Simulation summary

Calculations on a (0001)-oriented surface of InAl4Bi2Sb3 in R3m, rhombohedral with r²SCAN+rVV10 (remark: may be polar) yield a surface energy σ of 0.8 J/m^2.